When W on Mo's site next to a vacancy of S in 2H-MoS2 (P63/mmc) (2H polytype, at the measured lattice, charge 0, atom: Mo with 5 S at 2.37 to 2.39 Å and 1 W at 3.06 Å, 2.4 Å from the defect) is calculated with PBEsol ΔSCF on r2SCAN geometries (remark: such values missed their lab check, which had only other elements), the Mo 3d BE shift vs. pristine crystal is -0.14 eV.